At the r2SCAN level, Zr→Al substitution (Zr in place of Al) at the Σ3 (111)[1-10] symmetric tilt GB in CsCl-structure NiAl (most energetically favourable site, 1 impurity atom per 0.57 nm²) shows a shortest Zr-Ni distance from the solute of 2.65 Å, a shortest Zr-Al distance from the solute of 3.00 Å, a Bader charge of the Zr solute of 1.58 e and a Voronoi volume of the Zr solute of 14.9 Å³.